| compound | space group | method | remark | E_form [eV/atom] |
|---|---|---|---|---|
| monoclinic VMnSe3 | P2_1/m | r2SCAN+rVV10 | - | -0.85 |
| tetragonal Ga3ZnIr4Ca2 | P-4m2 | DFT-HSE06 | - | -0.57 |
| monoclinic PdPt2IrSi4 | Pm | r2SCAN+rVV10 | doubtful: it includes the strain energy of another functional's geometry | -0.71 |
| HfNiGa2 | Cmcm | r2SCAN+rVV10 | doubtful: it includes the strain energy of another functional's geometry | -0.60 |
| orthorhombic Ti2NaO4 | Imm2 | DFT-PBEsol | - | -2.77 |
| orthorhombic Fe2PdB | Cmcm | GAM | - | -0.11 |
| monoclinic In4K4Po3Te | Cm | DFT-PBEsol | - | -0.55 |
| monoclinic Ni4Pt5 | C2/m | DFT-PBEsol | - | -0.06 |
| monoclinic Nb2NiSe6 | C2/m | DFT-HSE06 | doubtful: it includes the strain energy of another functional's geometry | -0.81 |
| monoclinic Hg4SSe2Te | P2/m | DFT-PBEsol | - | -0.06 |
| orthorhombic AlLa2 | Pnma | PET-OMat-S (machine-learned potential) | - | -0.27 |
| orthorhombic AlSbO4 | Cmcm | RPA@r2SCAN | - | -2.09 |
| LaHgGa | P63/mmc | DFT-HSE06 | doubtful: it includes the strain energy of another functional's geometry | -0.65 |
| monoclinic BiInSe2 | C2/c | MACE-MPA-0 (machine-learned potential) | - | -0.32 |
| tetragonal PbFe7 | I4/mmm | MS0 | doubtful: it includes the strain energy of another functional's geometry | 0.16 |
| orthorhombic AlCo2Mo2 | Immm | DFT-HSE06 | doubtful: the reference from which the result counts may be unsound | 0.36 |